{"formula": "Co(tmeda)Cl2 adsorbed on Co/Si-terminated CoSi(100) precovered with 20.5 Co per nm²", "case": "1.56 nm² cell, tmeda: tetramethylethylenediamine", "xc": "rev-vdW-DF2", "remark": "this method missed its lab check on clean surfaces; an adsorbed state may be short-lived; it may split as it lands", "adsorption energy (negative values indicate binding) [eV]": -3.24}
{"formula": "RP-phase Sr4Zr3O10", "case": "(001) film at +2% biaxial strain, space group P21/c, the ideal Ruddlesden-Popper cell's axes a ≤ b, single domain at 0 K and fixed strain", "xc": "r2SCAN+rVV10 with PBEsol's Born charges and ε∞", "remark": "not checked against measurements; the Ruddlesden-Popper cell can't hold tilts that may lower it", "average static dielectric constant": 38.0, "out-of-plane ε(0)": 19.5, "static εr (E ∥ a)": 47.2, "static relative permittivity along the b axis": 47.2, "zero-frequency relative permittivity for E ∥ c": 19.5}
{"formula": "diamond cubic elemental silicon", "case": "B substitutional complexed with a native Si interstitial (B_{Si}–Si_{i}), net spin 0 μB at charge +1 and 1 μB at charge 0", "xc": "DD-r2SCAN", "remark": "one charge is never the lowest (negative U); such values missed their lab check", "Franck–Condon shift dFC in charge state +1, from the geometry of charge state 0 [eV]": 0.69, "SHR in charge state +1, from the geometry of charge state 0": 24, "effective vibrational energy ħΩ of the charge +1 state along the +1/0 configuration coordinate [meV]": 29, "effective vibrational energy ħΩ of the charge 0 state along the +1/0 configuration coordinate [meV]": 22, "0 K emission peak width (FWHM) for capture of a VBM hole by the 0 charge state [eV]": 0.16}
{"formula": "amorphous InZnO_x (In/Zn = 1/2)", "case": "Zn atom (bonded to 4 O; 2.38 Å from the defect) at an O vacancy (charge 0; the missing O was bonded to 4 Zn; nearest metals Zn at 1.6 Å, Zn at 1.7 Å, Zn at 1.8 Å, Zn at 2.4 Å and Zn at 3.4 Å)", "xc": "LAK on r2SCAN geometries", "remark": "such values missed their lab check; a learned potential made the glass", "⁶⁷Zn NQCC (C_Q) [MHz]": -19.2}
{"formula": "the gas-phase ion-pair formation e⁻ + TaCl4(NH2) → TaCl4⁺ + NH2⁻ + e⁻", "xc": "CCSD(T)//ωB97X-D3(BJ)", "remark": "not checked against measurements", "thermochemical reaction threshold ΔE(0 K) [eV]": 10.08}
{"formula": "monoclinic zirconium(IV) oxide", "case": "Cl substitutional on O complexed with a Nb substitutional on Zr (ClO–NbZr), charge +1, spin 1/2, on the O site with 3 Zr at a mean 2.09 Å, about C1 symmetry, nucleus: Cl with 1 Nb at 2.37 Å, 2 Zr at 2.45 to 2.62 Å and 3 O at 2.63 to 2.70 Å, part of the defect, 2.37 Å from the atom with the most spin", "xc": "HSE06", "remark": "the isotropic part lacks core polarization; in a test radical the isotropic part was over 25% off the all-electron value", "isotropic hyperfine parameter A_iso of chlorine-35 [MHz]": -5.39, "b(³⁵Cl) (with A∥ = a + 2b) [MHz]": 1.75}
{"formula": "a-InGaZnO4 (cooling rate 3 K/ps)", "case": "O atom (neighbours Ga at 1.79 Å (which has 4 O), Zn at 1.90 Å (4 O), In at 2.15 Å (6 O)), defect-free, quenched sample 5, 1 eV broadening, energy scale calibrated to ZnO's measured peak", "xc": "r2SCAN with half a core hole", "remark": "not checked against measurements; a learned potential made the glass", "cross section at the 1st of 2 maxima in the O K-edge NEXAFS spectrum [Mb]": 1.08, "O K-edge XAS intensity at the top of peak 2 of 2 (as a cross section) [Mb]": 1.28}
{"formula": "one tungsten adatom on a 1×1 commensurate ruthenium overlayer two atomic layers thick on Ir(111)", "xc": "RPBE", "remark": "the same calculation in r2SCAN+rVV10 missed its lab check on metal adatoms; the added element's arrangement is assumed", "atomic adsorption energy with respect to the isolated atom (negative means binding) [eV]": -6.304}